## one Re atom on free-standing graphene with a six-atom hole (one ring) whose 6 rim atoms each carry one F
RPBE on r²SCAN+rVV10 geometries results
remark: the same calculation in r2SCAN+rVV10 missed its lab check; a lower state that displaces an atom of the sheet isn't counted
energy of the most strongly bound site measured from the adatom state on the pristine sheet: -0.55 eV